We ran r2SCAN on Cd4SSe2Te (space group P-4m2) and found that its elastic Debye temperature θD is 182.2 K. When trigonal C₃SiTaTi (space group P3m1, #156) is calculated with LDA (remark: doubtful: it includes the strain energy of another functional's geometry), the formation energy per atom is 0.0 eV atom⁻¹.